Calculated properties

[PBEsol] MnCs2S2 (Ibam), substitutional P on the S site (P_S), 12.5% P substitution: net magnetic moment of the simulation cell (spin only) = 19 μ_B, max. atomic spin moment ms = 4.141 μ_B
[WC] LaCl3 (P-3), S substituting for Cl, 1 in 18: net magnetic moment of the simulation cell (spin only) = 1 μ_B, max. atomic spin moment ms = 0.788 μ_B
[HSE06] RbH (I4/mmm), neutral Rb vacancy (V_Rb), biaxial ε∥ = -2% on (001), 32 atoms/cell (remark: doubtful): net magnetic moment of the simulation cell (spin only) = 1 μ_B
[SCAN] Ge7Si (P3m1), substitutional Mn on the Si site (Mn_Si), 1-in-4 replacement (remark: doubtful: the moment doesn't fit the electron count, so bands are partly filled on this k-mesh): net magnetic moment of the simulation cell (spin only) = 3.262 μ_B, max. atomic spin moment ms = 3.620 μ_B
[PBEsol] Al3GaO6 (R3), neutral Al vacancy (V_Al) (site 3 of 3), supercell of 40 atoms (remark: doubtful): net magnetic moment of the simulation cell (spin only) = 2.999 μ_B
[PBEsol] MnSe (P-3m1), neutral O interstitial, 36-atom cell (remark: doubtful: the moment doesn't fit the electron count, so bands are partly filled on this k-mesh): net magnetic moment of the simulation cell (spin only) = 0.610 μ_B, max. atomic spin moment ms = 3.929 μ_B
[PBEsol] NaLaO2 (I41/amd), Cd substituting for Na, 1 in 8 (remark: doubtful): net magnetic moment of the simulation cell (spin only) = 0.002 μ_B, max. atomic spin moment ms = 0.000 μ_B
[PBEsol+D3(BJ)] Mg2GeSiN4 (Pc), substitutional Bi on the Si site (Bi_Si), 1-in-4 replacement: net magnetic moment of the simulation cell (spin only) = 1 μ_B, max. atomic spin moment ms = 0.281 μ_B
[r2SCAN] WMoO6 (P4cc), Ta substituting for Mo, 1 in 4 (remark: doubtful: the moment doesn't fit the electron count, so bands are partly filled on this k-mesh): net magnetic moment of the simulation cell (spin only) = 0.586 μ_B, max. atomic spin moment ms = 0.072 μ_B
[PBE] B2AsSb (P-4m2), neutral Sb vacancy (V_Sb), supercell of 32 atoms: net magnetic moment of the simulation cell (spin only) = 0.924 μ_B, max. atomic spin moment ms = 0.150 μ_B
[r2SCAN+D4] Al2SeS (P-6m2), substitutional Sb on the Se site (Sb_Se), -2.25% biaxial strain in the (0001) plane, 1/8 doping (remark: doubtful: the moment doesn't fit the electron count, so bands are partly filled on this k-mesh): net magnetic moment of the simulation cell (spin only) = 0.555 μ_B, max. atomic spin moment ms = 0.169 μ_B
[PBEsol] AlGa5N5P (R3), substitutional Sn on the Ga site (Sn_Ga) (site 2 of 3), 1-in-10 replacement (remark: doubtful: the moment doesn't fit the electron count, so bands are partly filled on this k-mesh): net magnetic moment of the simulation cell (spin only) = 0.750 μ_B, max. atomic spin moment ms = 0.140 μ_B
[PBE] CsGeBr2I (Pm), neutral I vacancy (V_I), supercell of 30 atoms (remark: doubtful: the moment doesn't fit the electron count, so bands are partly filled on this k-mesh): net magnetic moment of the simulation cell (spin only) = 0.751 μ_B, max. atomic spin moment ms = 0.387 μ_B
[PBEsol] MgO (P42/mnm), substitutional Cu on the Mg site (Cu_Mg), 1-in-16 replacement: net magnetic moment of the simulation cell (spin only) = 1 μ_B, max. atomic spin moment ms = 0.703 μ_B
[PBE] RbF (P63/mmc), neutral Rb vacancy (V_Rb), supercell of 32 atoms (remark: doubtful: the moment doesn't fit the electron count, so bands are partly filled on this k-mesh): net magnetic moment of the simulation cell (spin only) = 0.553 μ_B, max. atomic spin moment ms = 0.098 μ_B
[r2SCAN] GaSe, neutral Ga-on-Se antisite in a sheet, 32-atom cell: net magnetic moment of the simulation cell (spin only) = 1 μ_B, max. atomic spin moment ms = 0.124 μ_B
[r2SCAN] VTaO5 (Pnma), neutral vanadium vacancy (Vac_V), supercell of 28 atoms: net magnetic moment of the simulation cell (spin only) = 3.002 μ_B
[r2SCAN] CaO (I4/mmm), neutral Li interstitial, under +3% of biaxial strain in the (001) plane, 32-atom cell (remark: doubtful): net magnetic moment of the simulation cell (spin only) = 0.000 μ_B, max. atomic spin moment ms = 0.000 μ_B
[r2SCAN] ScLuSi2O7 (C2), neutral Si vacancy (V_Si), supercell of 33 atoms: net magnetic moment of the simulation cell (spin only) = 4 μ_B, max. atomic spin moment ms = 0.871 μ_B
[r2SCAN+rVV10] Mo4Se4TeS3 (Cm), substitutional Sb on the Se site (Sb_Se) (site 1 of 4), 1-in-8 replacement (remark: doubtful: the moment doesn't fit the electron count, so bands are partly filled on this k-mesh): net magnetic moment of the simulation cell (spin only) = 0.820 μ_B, max. atomic spin moment ms = 0.093 μ_B
[LDA] Ti2Si3C5 (P3m1), Ta substituting for Ti (site 2 of 2), 1 in 6 (remark: doubtful): net magnetic moment of the simulation cell (spin only) = 0.003 μ_B, max. atomic spin moment ms = 0.001 μ_B
[vdW-DF] zinc-blende ScN (F-43m), neutral Li interstitial, 32-atom cell (remark: doubtful): net magnetic moment of the simulation cell (spin only) = 1 μ_B
[LDA] TaScBa2O6 (P4/mmm), neutral H interstitial (H_i), supercell of 30 atoms: net magnetic moment of the simulation cell (spin only) = 1 μ_B, max. atomic spin moment ms = 0.631 μ_B
[r2SCAN+D3(BJ)] beta-BiI (C2/m), Si substituting for Bi (3-fold site), 1 in 12: net magnetic moment of the simulation cell (spin only) = 0.999 μ_B, max. atomic spin moment ms = 0.196 μ_B